DFT results

With HSE06 hybrid DFT, we obtain for LaCoGa5 [P4/mmm] a volume of 18.4 Å3/atom.
With DFT (PBEsol), we obtain for Mg2SbAs3 [C2] a volume of 25.0 Å3/atom.